Simulation summary

clean GaAs(001)-c(4×4)β, neutral B atom on Ga's site, 1.28 nm² cell by r2SCAN+rVV10 => mean length of the B atom's bonds to the host (in the third atomic layer) 2.11 Å, mean length of the B atom's bonds to the host (in the fifth atomic layer) 2.15 Å, mean length of the B atom's bonds to the host (in the seventh atomic layer) 2.16 Å, mean length of the B atom's bonds to the host (in the ninth atomic layer) 2.16 Å